Calculated properties

Compound & Case & Functional & Remark & ⁷¹Ga quadrupolar coupling constant C_Q [MHz] \\
\hline
low-density amorphous structure of InGaZnO4 at 4.75 grams per cubic centimetre & Ga atom (bonded to 4 O; 3.92 Å from the defect) at an O vacancy (charge 0; the missing O was bonded to 1 Ga and 2 Zn; nearest metals Ga at 1.5 Å, Zn at 1.7 Å, Zn at 2.8 Å, In at 3.1 Å and Ga at 3.6 Å) & LAK on r²SCAN geometries & such values missed their lab check; a learned potential made the glass & 32.4 \\
amorphous Ga2O3 & Ga atom (bonded to 4 O at 1.84 to 1.90 Å), pristine structure from quench run 1 & HSE06 on r²SCAN geometries & such values missed their lab check; a learned potential made the glass & 16.1 \\
amorphous In-Ga-Zn oxide (In:Ga:Zn = 1:3:2) & Ga atom (bonded to 4 O; 3.24 Å from the defect) at an O vacancy holding one H (charge -1; as H on metal; the missing O was bonded to 2 Ga and 1 Zn; nearest metals Zn at 1.2 Å, Ga at 1.8 Å, Ga at 2.2 Å, Zn at 3.1 Å and Zn at 3.6 Å) & LAK on r²SCAN geometries & such values missed their lab check; a learned potential made the glass; metals trap two of the electrons, and in HSE06 such forms are almost never as stable as charge +1; includes a lasting rearrangement of the glass & -18.2 \\